CaMgF4 (space group Cmc21) by DFT-PBE -> total-energy difference E − E_Pmn21 -74.82 meV/atom
GaAlN2 (space group P3m1) by DFT (LDA) -> total-energy difference E − E_Pmn21 2.54 meV/atom
silver gallium sulfide (space group P-4m2) by DFT-PBEsol -> total-energy difference E − E_Pmn21 -65.72 meV/atom
MgZnO2 (space group R-3m) by DFT-r2SCAN (remark: doubtful: it includes the strain energy of another functional's geometry) -> total-energy difference E − E_Pmn21 -25.16 meV/atom